DFT results

BLYP run on rutile VO2(001) (P4_2/mnm), film 7.1 angstroms in thickness finished: DOS near EF (about ±0.2 eV) = 0.457 states/eV per atom, degree of spin polarisation around EF = 94.17 %, largest single-site spin moment (m_max) = 0.736 Bohr magnetons
PBEsol run on FeB-type HfSi (Pnma), (100) surface, 13.8 Å film finished: DOS near EF (about ±0.2 eV) = 0.472 states/eV per atom
PBEsol run on Ti2TaMo3(010) (Cmmm), film 6.9 angstroms in thickness finished: DOS near EF (about ±0.2 eV) = 1.157 states/eV per atom
PBE run on TaNb2C3 (Immm), (001) surface, 9.5 Å film finished: DOS near EF (about ±0.2 eV) = 0.397 states/eV per atom
PBEsol run on Ti2AgCu(110) (P4mm), film 8.9 angstroms in thickness finished: DOS near EF (about ±0.2 eV) = 0.869 states/eV per atom
LDA run on TiNiGe2 (Pmn2_1) finished: DOS near EF (about ±0.2 eV) = 0.420 states/eV per atom
PBE run on Fe4Ni(001) (I4/mmm), film 21.3 angstroms in thickness finished: DOS near EF (about ±0.2 eV) = 1.036 states/eV per atom, degree of spin polarisation around EF = -62.64 %, largest single-site spin moment (m_max) = 2.855 Bohr magnetons
rev-vdW-DF2 run on NbTi (Cmmm), (100) surface, 9.7 Å film finished: DOS near EF (about ±0.2 eV) = 1.455 states/eV per atom
LDA run on MoGe(10-10) (P6/mmm), film 15.6 angstroms in thickness finished: DOS near EF (about ±0.2 eV) = 0.659 states/eV per atom
r²SCAN run on ordered Hf0.25Zr0.75N(100) (Imm2), film 6.3 angstroms in thickness finished: DOS near EF (about ±0.2 eV) = 0.513 states/eV per atom
PBEsol run on Pd2AgSn2(11-20) (P3m1), film 8.9 angstroms in thickness (remark: doubtful) finished: DOS near EF (about ±0.2 eV) = 0.364 states/eV per atom
LDA run on L10 NiPt(110), film 11.5 angstroms in thickness finished: DOS near EF (about ±0.2 eV) = 1.724 states/eV per atom, degree of spin polarisation around EF = -52.21 %, largest single-site spin moment (m_max) = 0.759 Bohr magnetons